With transition-state theory on r2SCAN+rVV10, we obtain for bis(cyclopentadienyl)ruthenium adsorbed on a full inhibitor layer of acetylacetone (enol) (bound by Hacac + NH2* → C5H7O2* + NH3; 3.4 per nm²) on amorphous Si3N4 with 4.3 NH2 and 4.3 NH per nm² (1.16 nm² cell) (remark: not checked against measurements; one patch of a glass that a learned potential made; the slab has a lower form; with estimated vibrations) an Arrhenius parameter E_a of molecular desorption at 250 °C of 0.52 eV, a log10(ν_des / s⁻¹) for desorption of the intact molecule at 250 °C of 16.3, a 150 °C rate constant for desorption as the intact molecule, as log10(k/s⁻¹) of 10.0, a 250 °C rate constant for desorption as the intact molecule, as log10(k/s⁻¹) of 11.3 and a 350 °C rate constant for desorption as the intact molecule, as log10(k/s⁻¹) of 12.1.
With transition-state theory on optB88-vdW//r2SCAN+rVV10, we obtain for tricarbonyl(cycloheptatriene)molybdenum adsorbed on a full inhibitor layer of butylphosphonic acid (bound by BuPO3H2 + OH* → PC4H10O3* + H2O; 5.4 per nm²), less one molecule per cell, on amorphous Al2O3 with 7.2 OH/nm² (1.11 nm² cell) (remark: not checked against measurements; one patch of a glass that a learned potential made; the reference layer relaxed to a lower form; the slab has a lower form; with estimated vibrations) an Arrhenius parameter E_a of molecular desorption at 250 °C of 0.89 eV, a 150 °C rate constant for desorption as the intact molecule, as log10(k/s⁻¹) of 7.3, a 250 °C rate constant for desorption as the intact molecule, as log10(k/s⁻¹) of 9.4 and a 350 °C rate constant for desorption as the intact molecule, as log10(k/s⁻¹) of 10.7.
Calculations on H2O adsorbed on a full inhibitor layer of butanethiol (bound by BuSH → C4H9* + S* + ½ H2; 2.7 per nm²) on bare tungsten(110) (1.48 nm² cell) with transition-state theory on optB88-vdW//r2SCAN+rVV10 (remark: r2SCAN+rVV10 missed its lab check on layers' densities and losses; includes a rearrangement of the surface) yield an Arrhenius parameter E_a of molecular desorption at 250 °C of 0.42 eV, a 150 °C rate constant for desorption as the intact molecule, as log10(k/s⁻¹) of 10.8, a 250 °C rate constant for desorption as the intact molecule, as log10(k/s⁻¹) of 11.8, a 350 °C rate constant for desorption as the intact molecule, as log10(k/s⁻¹) of 12.4 and a 450 °C rate constant for desorption as the intact molecule, as log10(k/s⁻¹) of 12.9.
Calculations on MoO2Cl2 adsorbed on a full inhibitor layer of 1,3-dimethylimidazol-2-ylidene (bound by IMe → C5H7N2* + ½ H2; 3.4 per nm²), less one molecule per cell, on bare TiN(100) surface (1.78 nm² cell) with transition-state theory on rev-vdW-DF2//r2SCAN+rVV10 (remark: not checked against measurements; its electronic state is in doubt; with estimated vibrations) yield an Arrhenius parameter E_a of molecular desorption at 400 °C of 3.99 eV, a 250 °C rate constant for desorption as the intact molecule, as log10(k/s⁻¹) of -19.3, a 400 °C rate constant for desorption as the intact molecule, as log10(k/s⁻¹) of -10.8 and a 550 °C rate constant for desorption as the intact molecule, as log10(k/s⁻¹) of -5.3.
Calculations on dicarbonyl(cyclopentadienyl)(ethyl)ruthenium adsorbed on bare ruthenium(0001) (1.01 nm² cell) with transition-state theory on r2SCAN+rVV10 yield an Arrhenius parameter E_a of molecular desorption at 250 °C of 3.21 eV, a log10(ν_des / s⁻¹) for desorption of the intact molecule at 250 °C of 19.8, a 150 °C rate constant for desorption as the intact molecule, as log10(k/s⁻¹) of -18.4, a 250 °C rate constant for desorption as the intact molecule, as log10(k/s⁻¹) of -11.1, a 350 °C rate constant for desorption as the intact molecule, as log10(k/s⁻¹) of -6.1 and a 450 °C rate constant for desorption as the intact molecule, as log10(k/s⁻¹) of -2.6.
Calculations on bis(ethylbenzene)molybdenum adsorbed on a full inhibitor layer of bis(dimethylamino)dimethylsilane (bound by SiMe2(NMe2)2 + H* → SiC4H12N* + C2H7N; 2.1 per nm²) on amorphous SiO2 with 4.1 OH/nm² (1.45 nm² cell) with transition-state theory on ωB97M-V//r2SCAN+rVV10 (remark: not checked against measurements; one patch of a glass that a learned potential made; the slab has a lower form; with estimated vibrations) yield an Arrhenius parameter E_a of molecular desorption at 250 °C of 0.90 eV, a 150 °C rate constant for desorption as the intact molecule, as log10(k/s⁻¹) of 7.8, a 250 °C rate constant for desorption as the intact molecule, as log10(k/s⁻¹) of 9.8 and a 350 °C rate constant for desorption as the intact molecule, as log10(k/s⁻¹) of 11.2.
With transition-state theory on rev-vdW-DF2//r2SCAN+rVV10, we obtain for MoOF4 adsorbed on amorphous HfO2 with 6.7 OH/nm² (1.19 nm² cell) (remark: not checked against measurements; includes a rearrangement of the surface; one patch of a glass that a learned potential made; the adsorbed molecule has a nearly broken bond) an Arrhenius parameter E_a of molecular desorption at 250 °C of 1.99 eV, a 150 °C rate constant for desorption as the intact molecule, as log10(k/s⁻¹) of -5.8, a 250 °C rate constant for desorption as the intact molecule, as log10(k/s⁻¹) of -1.3, a 350 °C rate constant for desorption as the intact molecule, as log10(k/s⁻¹) of 1.8 and a 450 °C rate constant for desorption as the intact molecule, as log10(k/s⁻¹) of 4.0.
With transition-state theory on r2SCAN+rVV10, we obtain for acetone adsorbed on bare Mo(110) (1.12 nm² cell) (remark: the adsorbed molecule has a nearly broken bond) an Arrhenius parameter E_a of molecular desorption at 250 °C of 2.11 eV, a log10(ν_des / s⁻¹) for desorption of the intact molecule at 250 °C of 18.7, a 150 °C rate constant for desorption as the intact molecule, as log10(k/s⁻¹) of -6.5, a 250 °C rate constant for desorption as the intact molecule, as log10(k/s⁻¹) of -1.7, a 350 °C rate constant for desorption as the intact molecule, as log10(k/s⁻¹) of 1.6 and a 450 °C rate constant for desorption as the intact molecule, as log10(k/s⁻¹) of 3.9.